Calculated properties

According to r²SCAN + Boltzmann transport with a constant mean free path, Mo3Sb7 (trimolybdenum heptaantimonide) [Im-3m, #229] (relaxed using the r2SCAN functional) (remark: this method missed its lab check; the bands' parts of the mean Hall coefficient nearly cancel, so unequal scattering could change even its sign) has a 295 K ordinary Hall coeff. (low field, − for electrons, + for holes) of 1.18 ×10⁻¹⁰ m³/C.

At the LAK + Boltzmann transport with a constant mean free path level, Nb5Pd4As4 [I4/m, #87] (relaxed using the r2SCAN functional) (remark: the same calculation in r2SCAN missed its lab check) shows an ordinary R_H (B ∥ a, B → 0, 295 K) of 2.33 ×10⁻¹⁰ m³/C, a low-field ordinary R_H (295 K, H ∥ c) of 9.37 ×10⁻¹⁰ m³/C and a directional mean of the ordinary Hall coefficient for ω_cτ ≪ 1 at 295 K (R_H < 0 for electrons) of 4.67 ×10⁻¹⁰ m³/C.

According to HSE06 + Boltzmann transport with a constant relaxation time, Nb3Be2 [P4/mbm, #127] (relaxed using the r2SCAN functional) (remark: the same calculation in r2SCAN missed its lab check on Hall coefficients for a constant mean free path) has an ordinary R_H (B ∥ a, B → 0, 295 K) of 1.07 ×10⁻¹⁰ m³/C, a low-field ordinary R_H (295 K, H ∥ c) of 2.10 ×10⁻¹⁰ m³/C and a directional mean of the ordinary Hall coefficient for ω_cτ ≪ 1 at 295 K (R_H < 0 for electrons) of 1.41 ×10⁻¹⁰ m³/C.

According to LAK + Boltzmann transport with a constant mean free path, Li2AgSn [Fm-3m, #225] (relaxed using the r2SCAN functional) (remark: the same calculation in r2SCAN missed its lab check; the lattice has imaginary phonons at 295 K in one or more functionals) has a 295 K ordinary Hall coeff. (low field, − for electrons, + for holes) of 0.963 ×10⁻¹⁰ m³/C.

At the PBEsol + Boltzmann transport with electron-phonon scattering level, AuGa2 [Fm-3m, #225] (remark: the same calculation in r2SCAN missed its lab check on Hall coefficients for a constant mean free path) shows a 295 K ordinary Hall coeff. (low field, − for electrons, + for holes) of 1.08 ×10⁻¹⁰ m³/C and a 295 K carrier Hall mobility (phonon scattering only) of 11 cm² V⁻¹ s⁻¹.

According to HSE06 + Boltzmann transport with a constant relaxation time, Ta2Be [I4/mcm, #140] (relaxed using the r2SCAN functional) (remark: the same calculation in r2SCAN missed its lab check on Hall coefficients for a constant mean free path) has an ordinary R_H (B ∥ a, B → 0, 295 K) of 0.902 ×10⁻¹⁰ m³/C, a low-field ordinary R_H (295 K, H ∥ c) of 6.49 ×10⁻¹⁰ m³/C and a directional mean of the ordinary Hall coefficient for ω_cτ ≪ 1 at 295 K (R_H < 0 for electrons) of 2.76 ×10⁻¹⁰ m³/C.

According to HSE06 + Boltzmann transport with a constant mean free path, Ca3Cu2Al7 [R-3m, #166] (relaxed using the r2SCAN functional) (remark: the same calculation in r2SCAN missed its lab check) has an ordinary R_H (B ∥ a, B → 0, 295 K) of 1.05 ×10⁻¹⁰ m³/C, a low-field ordinary R_H (295 K, H ∥ c) of 2.05 ×10⁻¹⁰ m³/C and a directional mean of the ordinary Hall coefficient for ω_cτ ≪ 1 at 295 K (R_H < 0 for electrons) of 1.38 ×10⁻¹⁰ m³/C.

At the r²SCAN + Boltzmann transport with a constant mean free path level, TaRuB [Pmma, #51] (r2SCAN-optimized geometry with lattice parameters b < c < a) (remark: this method missed its lab check; a component's sign depends on the scattering that is assumed; so anisotropic that a polycrystal's value can lie far from the mean) shows an ordinary R_H (B ∥ a, B → 0, 295 K) of -1.14 ×10⁻¹⁰ m³/C, a weak-field ordinary Hall coefficient at 295 K with the magnetic field along the b axis of -7.12 ×10⁻¹⁰ m³/C, a low-field ordinary R_H (295 K, H ∥ c) of -2.47 ×10⁻¹⁰ m³/C and a directional mean of the ordinary Hall coefficient for ω_cτ ≪ 1 at 295 K (R_H < 0 for electrons) of -3.58 ×10⁻¹⁰ m³/C.

At the LAK + Boltzmann transport with a constant mean free path level, TiRuGe [Ima2, #46] (r²SCAN meta-GGA geometry, axes labelled b, a, c from longest to shortest) (remark: the same calculation in r2SCAN missed its lab check; so anisotropic that a polycrystal's value can lie far from the mean) shows an ordinary R_H (B ∥ a, B → 0, 295 K) of -6.61 ×10⁻¹⁰ m³/C, a weak-field ordinary Hall coefficient at 295 K with the magnetic field along the b axis of 11.6 ×10⁻¹⁰ m³/C, a low-field ordinary R_H (295 K, H ∥ c) of -12.8 ×10⁻¹⁰ m³/C and a directional mean of the ordinary Hall coefficient for ω_cτ ≪ 1 at 295 K (R_H < 0 for electrons) of -2.58 ×10⁻¹⁰ m³/C.

At the r²SCAN + Boltzmann transport with electron-phonon scattering level, face-centered tetragonal indium metal (remark: this method missed its lab check on Hall coefficients for a constant mean free path; the functionals disagree on the Hall coefficient's sign) shows an ordinary R_H (B ∥ a, B → 0, 295 K) of 0.102 ×10⁻¹⁰ m³/C, a low-field ordinary R_H (295 K, H ∥ c) of 0.410 ×10⁻¹⁰ m³/C, a directional mean of the ordinary Hall coefficient for ω_cτ ≪ 1 at 295 K (R_H < 0 for electrons) of 0.204 ×10⁻¹⁰ m³/C and a Hall mobility μ_H limited by electron-phonon scattering (T = 295 K, from orientationally averaged quantities) of 2.0 cm² V⁻¹ s⁻¹.

According to RPBE + Boltzmann transport with electron-phonon scattering, L21 LuAu2In (remark: the same calculation in r2SCAN missed its lab check on Hall coefficients for a constant mean free path; may not be converged) has a 295 K ordinary Hall coeff. (low field, − for electrons, + for holes) of 0.074 ×10⁻¹⁰ m³/C and a 295 K carrier Hall mobility (phonon scattering only) of 0.45 cm² V⁻¹ s⁻¹.

According to HSE06 + Boltzmann transport with a constant mean free path, BaOs4Sb12 skutterudite (relaxed using the r2SCAN functional) (remark: the same calculation in r2SCAN missed its lab check) has a 295 K ordinary Hall coeff. (low field, − for electrons, + for holes) of 7.24 ×10⁻¹⁰ m³/C.

At the LAK + Boltzmann transport with a constant relaxation time level, Hf2Cd [I4/mmm, #139] (relaxed using the r2SCAN functional) (remark: the same calculation in r2SCAN missed its lab check on Hall coefficients for a constant mean free path; a component's sign depends on the scattering that is assumed) shows an ordinary R_H (B ∥ a, B → 0, 295 K) of 19.2 ×10⁻¹⁰ m³/C, a low-field ordinary R_H (295 K, H ∥ c) of 2.29 ×10⁻¹⁰ m³/C and a directional mean of the ordinary Hall coefficient for ω_cτ ≪ 1 at 295 K (R_H < 0 for electrons) of 13.6 ×10⁻¹⁰ m³/C.

At the HSE06 + Boltzmann transport with a constant mean free path level, SrAuSi3 [I4mm, #107] (relaxed using the r2SCAN functional) (remark: the same calculation in r2SCAN missed its lab check; so anisotropic that a polycrystal's value can lie far from the mean) shows an ordinary R_H (B ∥ a, B → 0, 295 K) of 9.17 ×10⁻¹⁰ m³/C, a low-field ordinary R_H (295 K, H ∥ c) of 7.41 ×10⁻¹⁰ m³/C and a directional mean of the ordinary Hall coefficient for ω_cτ ≪ 1 at 295 K (R_H < 0 for electrons) of 8.58 ×10⁻¹⁰ m³/C.

According to LAK + Boltzmann transport with a constant mean free path, Y2Pd2In [P4/mbm, #127] (relaxed using the r2SCAN functional) (remark: the same calculation in r2SCAN missed its lab check; a component's sign depends on the scattering that is assumed) has an ordinary R_H (B ∥ a, B → 0, 295 K) of 1.95 ×10⁻¹⁰ m³/C, a low-field ordinary R_H (295 K, H ∥ c) of -7.55 ×10⁻¹⁰ m³/C and a directional mean of the ordinary Hall coefficient for ω_cτ ≪ 1 at 295 K (R_H < 0 for electrons) of -1.22 ×10⁻¹⁰ m³/C.

At the PBEsol + Boltzmann transport with a constant relaxation time level, Pd3B [Pnma, #62] (r²SCAN meta-GGA geometry, axes labelled b, a, c from longest to shortest) (remark: the same calculation in r2SCAN missed its lab check on Hall coefficients for a constant mean free path) shows an ordinary R_H (B ∥ a, B → 0, 295 K) of 0.857 ×10⁻¹⁰ m³/C, a weak-field ordinary Hall coefficient at 295 K with the magnetic field along the b axis of 0.739 ×10⁻¹⁰ m³/C, a low-field ordinary R_H (295 K, H ∥ c) of -4.68 ×10⁻¹⁰ m³/C and a directional mean of the ordinary Hall coefficient for ω_cτ ≪ 1 at 295 K (R_H < 0 for electrons) of -1.03 ×10⁻¹⁰ m³/C.